Task: estimate the optB88-vdW//r²SCAN+rVV10 result for the reaction MoOCl4 → MoOCl3* + Cl* on amorphous MoO3 slab with a surface OH density of 4.1 per nm², modeling the native oxide on molybdenum (in-plane cell area 1.46 nm²) (remark: r2SCAN+rVV10 missed its lab check on barriers; from a constrained structure, not a true saddle; one patch of a glass that a learned potential made).
Answer: surface reaction barrier starting from the adsorbed state 0.66 eV and E_TS − E(separated reactants) -0.32 eV

Q: What does r²SCAN on r²SCAN+rVV10 geometries give for a W atom (bonded to 4 N) of gaseous bis(tert-butylimido)bis(dimethylamido)tungsten (W(NtBu)2(NMe2)2) (isolated molecule)?
A: The Bader charge on W in the ground state is 2.41 e and the net Bader charge of the core-ionized tungsten atom, core-hole charge included is 2.14 e.

Q: What does transition-state theory on rev-vdW-DF2//r²SCAN+rVV10 give for the reaction Mo(NMe2)3* + H2 → MoH(NMe2)2* + HNMe2 on OH-terminated a-Al2O3 (7.2 groups/nm²) following O–H* + Mo[N(CH3)2]4(g) → O–Mo[N(CH3)2]3* + HN(CH3)2(g) (supercell area 1.11 nm², p_gas = 10 Pa) (remark: not checked against measurements; one patch of a glass that a learned potential made; the path was followed in a higher electronic state; the precursor's own reaction is doubtful; the slab has a lower form)?
A: The Arrhenius desorption energy E_des of the gaseous product, T = 250 °C is 1.27 eV and the log10(k_des/s⁻¹) of the gaseous product at 250 °C is 6.2.

Task: estimate the r²SCAN+rVV10 result for HfCp(NMe2)3 adsorbed on bare AlN(10-10) (adsorbed as the whole molecule, 0.59 per square nanometre) (remark: partly dissociated, with a bond stretched by over 18%; at best metastable, as a reacted form is lower in r2SCAN+rVV10).
Answer: Q_Bader(adsorbate), net -0.45 e and ΔE_vac on adsorption -0.88 eV

Task: estimate the r²SCAN+rVV10 result for a C atom (bonded to 2 H, O and C; one of 4 alike) of intact adsorbed Hf(OEt)4 on β-Si3N4 (0001) with surface densities of 6.0 nm⁻² for NH2 and 6.0 nm⁻² for NH (surface coverage 0.67 nm⁻²).
Answer: C–H bond length 1.10 Å, C–O bond length 1.41 Å, d(C–C) 1.52 Å and perpendicular height above the outermost heavy atom of the adsorbate-free substrate 2.3 Å

Q: What does rev-vdW-DF2 give for WOCl2(ads) → WOCl(ads) + Cl(ads) on Si-terminated tetragonal WSi2(112)?
A: The breaking W-Cl bond distance at the TS is 3.07 Å, the imaginary frequency of the transition state (magnitude, rigid slab) is 68 cm^-1, the Q_ads^TS (Bader, net) is -1.75 e and the ZPE difference between transition state and initial state is -0.01 eV.

Q: What does HSE06 (relaxed in HSE06) give for interstitial O in amorphous In-Zn oxide (In:Zn = 1:2) (remark: a learned potential made the glass; not checked against measurements, and a related check on crystals missed)?
A: The standard deviation over sites of the effective correlation energy U is 0.44 eV.

Task: estimate the transition-state theory on r²SCAN+rVV10 result for MoCl5 adsorbed on clean Cu(111) (in-plane cell area 0.88 nm²).
Answer: activation energy of non-dissociative desorption at 250 °C (Arrhenius) 3.73 eV, log10 of the pre-exponential factor for molecular desorption in s⁻¹ at 250 °C 17.5, base-10 logarithm of the rate constant for desorption of the intact molecule in s⁻¹ at 150 °C -27.0, base-10 logarithm of the rate constant for desorption of the intact molecule in s⁻¹ at 250 °C -18.5, base-10 logarithm of the rate constant for desorption of the intact molecule in s⁻¹ at 350 °C -12.7 and base-10 logarithm of the rate constant for desorption of the intact molecule in s⁻¹ at 450 °C -8.6

Task: estimate the r²SCAN-D4//ωB97X-D3(BJ) result for the gas-phase dissociative ionization e⁻ + GeF(dmamp) → GeF⁺ + dmamp + 2 e⁻ (dmamp: 1-dimethylamino-2-methyl-2-propoxo) (remark: not checked against measurements).
Answer: minimum energy thermochemically required for the reaction at 0 K 12.08 eV

Q: What does r2SCAN give for Nb at the Σ3 (112)[1-10] symmetric tilt grain boundary of bcc Mo (solute concentration at the boundary of 1 atom/0.73 nm²) (remark: this method missed its lab check)?
A: The impurity segregation energy from substitutional solution in bulk molybdenum, energetically most favourable site (negative if bound) is 0.04 eV.

Task: estimate the PBEsol result for interstitial F at the metastable form of the coincidence interface of tetragonal MoSi2(110) with O-terminated α-quartz SiO2(0001) (solute coverage 1 atom per 1.59 nm², 9:7 coincidence cell, 19° rotation, SiO2 strained 4.4% and 4%) (remark: not checked against measurements; an idealized interface, with no sites tried inside the SiO2; the partner has distorted; the clean interface may be only metastable).
Answer: ground-state-site segregation energy from an interstitial site in bulk MoSi2 (negative if energetically favourable) -6.87 eV

Task: estimate the r²SCAN+rVV10//rev-vdW-DF2 result for the reaction Ti(N(CH3)2)2(C2H5)Cl* → Ti(N(CH3)2)2Cl* + C2H5* on Al-terminated Al3Ti(110) (remark: this method puts whole depositions too far uphill).
Answer: ΔE of reaction with adsorbates at infinite separation -0.11 eV

Task: estimate the DD-PBE0 result for H at an interstitial site in a-In2O3 (remark: a learned potential made the glass; not checked against measurements; in r2SCAN it would probably ionise first at some sites; a larger cell would probably lower r2SCAN's barrier at some sites).
Answer: standard deviation over sites of the lowest single-hop migration barrier for H moving between metal atoms, charge state -1 0.46 eV

Task: estimate the PBEsol ΔSCF on r²SCAN+rVV10 geometries result for a surface Zn atom (bonded to 4 O; 1.1 Å below the adsorbate-free surface's top heavy atom) beside intact adsorbed TiCl4 on a-InGaZnO4 functionalized with OH at 6.9 groups/nm² (surface coverage 0.86 nm⁻²) (remark: its lab check passed, but had no case like this; one small patch, and a learned potential made the glass; the surface is metastable, as it has a lower form; a bond of the surface opens).
Answer: E_B(Zn 2p3/2) − E_B(substrate Zn 2p3/2) 0.89 eV

Task: estimate the r²SCAN+rVV10 result for HfCl4 adsorbed on a full inhibitor layer of ethanethiol (bound by EtSH → C2H5S* + ½ H2; 6.3 per nm²), less one molecule per cell, on bare Ru(0001) (1.57 nm² cell).
Answer: closest Hf···H contact, Hf of the molecule to H of an inhibitor 2.86 Å, z(Hf, precursor) − z(top heavy atom, undisturbed layer) 2.8 Å and Bader charge of the adsorbate -0.06 e

Q: What does BEEF-vdW on rev-vdW-DF2 geometries give for an ordered monolayer of the alcohol C18H38O (R-OH → RO* + H*, R = octadecyl, H* on a surface anion) on pristine (001) facet of monoclinic-phase HfO2 (packing density 2.53 molecules/nm², 2 per supercell) (remark: not checked against measurements)?
A: The ΔE_rxn per molecule (vs uncoated surface + gas, negative if favourable) is -2.73 eV.